DFT results

[DFT-PBEsol] SrBe2P2 [I4/mmm], (100) surface, 9.1 Å film: electron affinity = 4.0 eV